According to PBE+D3(BJ), a neutral cadmium vacancy (next to 2 S and 2 Se) in ZnCd<sub>3</sub>S<sub>2</sub>Se<sub>2</sub> (space group P1, #1) (periodic cell with 32 atoms) (remark: doubtful: the moment doesn't fit the electron count, so bands are partly filled on this k-mesh) has a total magnetic moment per cell of 0.899 Bohr magnetons and a highest spin magnetic moment among all atomic sites of 0.153 Bohr magnetons.
At the DFT-PBEsol level, phosphorus incorporated on the sulfur sublattice in a sheet of MoSTe (x_P = 8.33%) shows a total magnetic moment per cell of 1 Bohr magnetons and a highest spin magnetic moment among all atomic sites of 0.129 Bohr magnetons.
According to DFT-PBE, Ni substituting for Li (site 2 of 2) in Li2ZrTeO6 (space group R3) (1 in 8) (remark: doubtful: the moment doesn't fit the electron count, so bands are partly filled on this k-mesh) has a total magnetic moment per cell of 2.107 Bohr magnetons and a highest spin magnetic moment among all atomic sites of 1.531 Bohr magnetons.
At the DFT-r2SCAN level, a neutral hydrogen vacancy in γ-magnesium hydride (periodic cell with 24 atoms) shows a total magnetic moment per cell of 0.999 Bohr magnetons and a highest spin magnetic moment among all atomic sites of 0.045 Bohr magnetons.
At the PBEsol+D3 level, O substituting for N in Al2GaBNP3 (space group Amm2) (1 in 4) (remark: doubtful) shows a total magnetic moment per cell of 0.088 Bohr magnetons and a highest spin magnetic moment among all atomic sites of 0.010 Bohr magnetons.
According to PBE+D3(BJ), a neutral As monovacancy (next to 1 Al and 3 In) in monoclinic In3GaAlAs5 (space group Cm) (30-atom host supercell) (remark: doubtful) has a total magnetic moment per cell of 0.054 Bohr magnetons and a highest spin magnetic moment among all atomic sites of 0.005 Bohr magnetons.
At the DFT-r2SCAN level, a neutral P interstitial in In6P5As (space group C222) (24-atom cell) shows a total magnetic moment per cell of 1 Bohr magnetons and a highest spin magnetic moment among all atomic sites of 0.138 Bohr magnetons.
According to DFT-PBE, mercury incorporated on the gallium sublattice in AlGaO<sub>3</sub> (space group R-3, #148) (1 out of 8) (remark: doubtful: a missing or small moment may come from starting with too little spin, or none) has a total magnetic moment per cell of 0.000 Bohr magnetons and a highest spin magnetic moment among all atomic sites of 0.000 Bohr magnetons.
According to DFT (LDA), Si substituting for B (site 4 of 4) in ScB3N4 (space group Imm2) (8.33% Si) (remark: doubtful) has a total magnetic moment per cell of 0.000 Bohr magnetons and a highest spin magnetic moment among all atomic sites of 0.000 Bohr magnetons.
According to DFT-PBEsol, Bi substituting for Co in CoF2 (space group P42/mnm) (1 in 8) (remark: doubtful: the moment doesn't fit the electron count, so bands are partly filled on this k-mesh) has a total magnetic moment per cell of 2.722 Bohr magnetons and a highest spin magnetic moment among all atomic sites of 2.483 Bohr magnetons.
According to r²SCAN+rVV10, a neutral indium vacancy in cubic indium germanate (periodic cell with 44 atoms) (remark: doubtful) has a total magnetic moment per cell of 3.002 Bohr magnetons and a highest spin magnetic moment among all atomic sites of 0.285 Bohr magnetons.
At the DFT-r2SCAN level, nitrogen incorporated on the oxygen sublattice (site 1 of 2) in NbTaNa<sub>2</sub>O<sub>6</sub> (space group R3, #146) (1 out of 18) shows a total magnetic moment per cell of 1 Bohr magnetons and a highest spin magnetic moment among all atomic sites of 0.606 Bohr magnetons.